Simulation summary

Task: estimate the PBEsol ΔSCF on r2SCAN+rVV10 geometries result for a C atom (in C5HF6O2; bonded to O and 2 C; one of 2 alike) of reacted hexafluoroacetylacetone (enol) (split into C5HF6O2 (on Mg) and H (on O)) on clean MgO(100) surface (at a coverage of 0.71/nm²) (remark: not checked against measurements; other products may be lower; less sure, as electrons probably drifted into a level that the hole pulls down).
Answer: core-level C 1s binding-energy shift (relative to C bonded to O and 2 C in gaseous Hhfac, a mean over 2 such atoms) -2.24 eV

Q: What does PBEsol ΔSCF on r2SCAN+rVV10 geometries give for a C atom (bonded to 3 H and Al; C-Al 1.97 Å) of intact adsorbed AlMe2Cl on hydroxylated (-111) surface of monoclinic ZrO2 with 4.5 bridging OH groups per nm² (at a coverage of 0.75/nm²) (remark: not checked against measurements; partly dissociated, with a bond stretched by over 18%; a bond of the surface opens)?
A: The core-level C 1s binding-energy shift (relative to C bonded to 3 H and Al in gaseous AlMe2Cl) is -2.10 eV.

Task: estimate the RPBE ΔSCF on r2SCAN+rVV10 geometries result for a C atom (in C8H23N4Ti; bonded to 2 H and N, and to 3 W of the surface; one of 2 alike) of reacted Ti(NMe2)4 (split into C8H23N4Ti (on W) and H (on W)) on pristine tungsten (110) substrate (at a coverage of 0.88/nm²) (remark: not checked against measurements; other products may be lower).
Answer: core-level C 1s binding-energy shift (relative to C bonded to 3 H and N in gaseous Ti(NMe2)4, a mean over 8 such atoms, after adding the adsorbate-free surface's work function) -0.60 eV

Task: estimate the PBEsol ΔSCF on r2SCAN+rVV10 geometries result for a C atom (bonded to 3 H and Al; C-Al 1.94 Å) of intact adsorbed AlMe3 on amorphous HfO2 with 6.7 F per nm² (coverage 0.84 per nm²) (remark: not checked against measurements; one small patch, and a learned potential made the glass; the surface is metastable, as it has a lower form).
Answer: core-level C 1s binding-energy shift (relative to C bonded to 3 H and Al in gaseous AlMe3) -1.16 eV